Computed values

cubic BN (space group F-43m, #216), Shockley partial with its Burgers vector at 30° to the dislocation line, Burgers vector 1/6⟨112⟩, line along ⟨110⟩, glide plane (111), core structure: shuffle set, without the glide set's core column, dipole array with cores 12 Å apart by r²SCAN (remark: not checked against measurements) => shortest B–N bond in the B dislocation core 1.50 angstrom, maximum B–N bond length at the B core 1.67 angstrom